GaAl₇N₈ (space group Cm), rhenium-on-aluminum substitution, atomically ordered alloy, substitution at the 4b Wyckoff site, 4 neighbouring N atoms, average site–N distance 1.89 Å by DFT (r2SCAN) -> QTAIM charge of the Re atom with the defect in the -2 charge state 0.42 e